DFT-r2SCAN run on WIr2Co (Ama2, No. 40) finished: calculated band gap = 0.0 eV
DSH run on C4H12Br4FeP (F-43m, No. 216) finished: calculated band gap = 5.9 eV